Compound; Symmetry; System; Method; Remark; Work function [eV]
tetragonal HfPdNi(1 1 0) surface; I4mm, tetragonal; 9.3 Å thick film; mBEEF; -; 4.23
Mn3P; Cmcm; (001) surface, 3.4 Å film; r2SCAN meta-GGA; not the ground state; 3.79
trigonal AuPd2InSn2(11-20) surface; P-3m1, trigonal; 9.1 Å thick film; r2SCAN+SOC; -; 4.64
tetragonal ScZr2Zn5(1 0 0) surface; I4/mmm, tetragonal; 8.9 Å thick film; HISS; -; 3.99
tetragonal Hf2MoPd(1 1 0) surface; P4/mmm, tetragonal; 7.0 Å thick film; HISS; -; 4.10
tetragonal La3Cu4P4O2(1 0 1) surface; I4/mmm, tetragonal; 3.9 Å thick film; r2SCAN meta-GGA; doubtful; 4.36
TiAu; -; (100) film, about 14 Å thick, with Pt for the outermost Au; SOGGA; -; 4.32
epsilon-Cu3Sn(0 0 1) surface; Pmmn, orthorhombic; 9.6 Å thick film; GGA-PBEsol; -; 4.42
Sn2BiSbTe5; Cm; (010) surface, 9.3 Å film; GGA-PBEsol; -; 4.57
orthorhombic AuAg(0 0 1) surface; Pmma, orthorhombic; 15.0 Å thick film; r2SCAN+rVV10+SOC; -; 5.06
monoclinic FeNiSe4(0 1 0) surface; P21/c, monoclinic; 11.6 Å thick film; r2SCAN meta-GGA; doubtful; 4.85
tetragonal Zr2TiNbN4(1 1 0) surface; P4mm, tetragonal; 4.4 Å thick film; GGA-PBEsol; -; 2.84